DFT results

PBEsol on HSE06 geometries predicts that an iridium-on-gallium substitution (Ir_Ga) in zinc blende gallium arsenide (F-43m) (charge 0, spin 1, about Cs symmetry, nucleus: As with 1 Ir at 2.41 Å and 3 Ga at 2.46 to 2.47 Å, 2.41 Å from the atom with the most spin) (remark: the ground state is unsure) has a quadrupole coupling eQVzz/h of ⁷⁵As of -13.4 MHz and a net spin on the atom (in its Voronoi cell) of 0.149 electrons.